* amorphous oxide with a metal composition of In:Ga:Zn = 2:3:1, O atom (neighbours Ga at 1.91 Å (which has 5 O), Zn at 1.95 Å (4 O), Zn at 1.98 Å (4 O), In at 2.20 Å (6 O)), pristine structure from quench run 3, 1 eV line broadening, absolute energy scale set by the measured peak of ZnO: LAK with a full core hole on r2SCAN geometries (remark: not checked against measurements; a learned potential made the glass) X-ray absorption cross section at the single peak of the oxygen K edge 1.20 Mb
* a-Ga-Zn-O (cation ratio Ga:Zn = 5:1), O atom (of a hydroxyl; neighbours Ga at 2.06 Å (which has 6 O), Zn at 2.07 Å (4 O), Ga at 2.25 Å (5 O); H at 0.971 Å; 0.97 Å from the defect) at interstitial H (charge +1; as a hydroxyl; nearest metals Ga at 2.3 Å, Zn at 2.3 Å, Ga at 2.6 Å, Ga at 2.7 Å and Ga at 2.8 Å), broadening width 1 eV, energies corrected to reproduce the experimental peak in ZnO: r2SCAN with half a core hole (remark: not checked against measurements; a learned potential made the glass; includes a lasting rearrangement of the glass) peak absorption cross section at the oxygen K edge (1st peak out of 3) 1.26 Mb, X-ray absorption cross-section σ at the 2nd of 3 O K-edge peaks 1.12 Mb, σ_peak (O K-edge XAS, peak 3 of 3) 1.10 Mb
* a-In-Zn-O (cation ratio In:Zn = 5:1), O atom (neighbours In at 2.14 Å (which has 6 O), In at 2.16 Å (6 O), In at 2.17 Å (5 O), In at 2.21 Å (5 O); 3.04 Å from the defect) at an O vacancy (charge 0; the missing O was bonded to 3 In; nearest metals In at 2.3 Å, In at 2.3 Å, In at 2.4 Å, In at 2.8 Å and In at 3.2 Å), broadening width 1 eV, energies corrected to reproduce the experimental peak in ZnO: LAK with a full core hole on r2SCAN geometries (remark: not checked against measurements; a learned potential made the glass) peak absorption cross section at the oxygen K edge (1st peak out of 3) 1.10 Mb, X-ray absorption cross-section σ at the 2nd of 3 O K-edge peaks 0.64 Mb, σ_peak (O K-edge XAS, peak 3 of 3) 0.57 Mb
* a-Ga-Zn-O (cation ratio Ga:Zn = 2:1), O atom (neighbours Ga at 1.89 Å (which has 3 O), Ga at 1.89 Å (4 O), Zn at 1.95 Å (4 O); 3.06 Å from the defect) at an O vacancy (charge 0; the missing O was bonded to 3 Ga; nearest metals Ga at 1.3 Å, Ga at 1.8 Å, Ga at 2.9 Å, Zn at 3.4 Å and Ga at 3.5 Å), broadening width 1 eV, energies corrected to reproduce the experimental peak in ZnO: LAK with a full core hole on r2SCAN geometries (remark: not checked against measurements; a learned potential made the glass; includes a lasting rearrangement of the glass) peak absorption cross section at the oxygen K edge (1st peak out of 4) 1.01 Mb, X-ray absorption cross-section σ at the 2nd of 4 O K-edge peaks 1.12 Mb, σ_peak (O K-edge XAS, peak 3 of 4) 0.39 Mb, peak absorption cross section σ_peak at the oxygen K edge (4th peak out of 4) 0.40 Mb